Computed values

GGA-PBE predicts that SnSiO4 (Pmmm) (under 10 GPa pressure) has a hole conductivity effective mass (directional harmonic mean) of 1.617 mₑ.
LDA predicts that Se3Cl2 (P21/c) (uniaxial [100] strain of +1.2%) (remark: doubtful) has a hole conductivity effective mass (directional harmonic mean) of 1.739 mₑ.
LDA gives anti-Ruddlesden–Popper Ba4As2O a hole conductivity effective mass (directional harmonic mean) of 0.266 mₑ.
r²SCAN predicts that Zn5SSe2Te2 (Imm2) has a hole conductivity effective mass (directional harmonic mean) of 0.277 mₑ.
SCAN predicts that lead carbonate (PbCO3) (Pnma) has a hole conductivity effective mass (directional harmonic mean) of 1.016 mₑ.
GLLB-SC gives ZrSi2C3 (P63mc) a hole conductivity effective mass (directional harmonic mean) of 0.432 mₑ.
GGA-PBEsol predicts that cubic perovskite strontium titanate (-4.5% biaxial strain parallel to (111), zero out-of-plane strain) has a hole conductivity effective mass (directional harmonic mean) of 1.056 mₑ, an E_strain of 76.24 meV/atom and a mean in-plane stress (negative in compression) of -24.99 GPa.
LDA predicts that LiC (lithium carbide) (Immm) (under biaxial strain of -2.25% in the (100) plane) (remark: doubtful) has a hole conductivity effective mass (directional harmonic mean) of 1.717 mₑ.
GGA-PBE gives Y2ScAlN4 (yttrium scandium aluminum nitride) (R3m) (remark: doubtful: the gap is so narrow that the bands may be inverted) a hole conductivity effective mass (directional harmonic mean) of 0.417 mₑ.
GGA-PBE gives In2GaAlO6 (indium gallium aluminum oxide) (Cm) (uniaxial [010] strain of -0.8%) (remark: doubtful) a hole conductivity effective mass (directional harmonic mean) of 4.956 mₑ.
LDA predicts that Ba2BiTaO6 (barium bismuth tantalum oxide) (Amm2) (remark: doubtful) has a hole conductivity effective mass (directional harmonic mean) of 0.295 mₑ.
LDA predicts that YSc2Ga3N6 (C2) (on the lattice of YSc2Al3N6) has a hole conductivity effective mass (directional harmonic mean) of 0.471 mₑ.
revPBE gives YSc4In3N8 (yttrium scandium indium nitride) (Pm) (under biaxial strain of -2% in the (001) plane) a hole conductivity effective mass (directional harmonic mean) of 0.590 mₑ.
r²SCAN+rVV10 predicts that Cd4HgS5 (cadmium mercury sulfide) (Imm2) (under biaxial strain of +2% in the (001) plane) has a hole conductivity effective mass (directional harmonic mean) of 0.287 mₑ, an E_strain of 2.460 meV/atom and a mean in-plane stress (negative in compression) of 0.770 GPa.
LDA predicts that a two-dimensional structure of lead chloride (PbCl2) has a hole conductivity effective mass (directional harmonic mean) of 1.764 mₑ and an average in-plane Young's modulus Y2D of 15.37 N/m.
r²SCAN gives Ge5Si (Imm2) (+1.5% biaxial strain in the (001) plane) a hole conductivity effective mass (directional harmonic mean) of 0.074 mₑ, an E_strain of 4.479 meV/atom and a mean in-plane stress (negative in compression) of 2.097 GPa.
GLLB-SC gives Sn3SiO8 (Cmmm) (under biaxial strain of +2% in the (100) plane) a hole conductivity effective mass (directional harmonic mean) of 1.767 mₑ.
r²SCAN predicts that Bi3AsSeTe5 (Cm) (remark: doubtful) has a hole conductivity effective mass (directional harmonic mean) of 0.305 mₑ.
LDA gives Sc3In2N5 (C2/m) a hole conductivity effective mass (directional harmonic mean) of 0.460 mₑ.
GGA-PBEsol predicts that BAlP2 (R3m) has a hole conductivity effective mass (directional harmonic mean) of 0.346 mₑ.
r²SCAN gives InAl4Sb5 (indium aluminum antimonide) (Cm) a hole conductivity effective mass (directional harmonic mean) of 0.200 mₑ.
GLLB-SC predicts that HfTi3O8 (C2/m) has a hole conductivity effective mass (directional harmonic mean) of 3.208 mₑ.
GGA-PBEsol gives yttrium niobate (YNbO4) (P-4m2) (under 20 GPa pressure) a hole conductivity effective mass (directional harmonic mean) of 1.232 mₑ.
GGA-PBE gives Al4P3As (Amm2) (on the lattice of Ga4P3As) a hole conductivity effective mass (directional harmonic mean) of 0.306 mₑ.